| Compound | Symmetry | Method | Remark | Total magnetic moment per atom [μ_B/atom] |
|---|---|---|---|---|
| cubic CrFe3O6 | Ia-3 | r2SCAN+U | - | 0.00 |
| Zr4TaB2 | P63/mmc | r²SCAN | - | 0.00 |
| triclinic Sb2Se7Si | P1 | r2SCAN+rVV10 | - | 0.00 |
| orthorhombic Ba2MoN2 | Cmcm | r²SCAN | the magnetic order is undecided | 0.00 |